Crystal	Space group	System	Theory	Result
Al3InSb4	P-43m	-	PBE	atomic volume 31.7 Å3/atom
Sn4Si4C5Ge3	P3m1	+2.4% biaxial strain in the (0001) plane, other dimensions held	LDA	DOS near EF (about ±0.4 eV) 0.162 states/eV per atom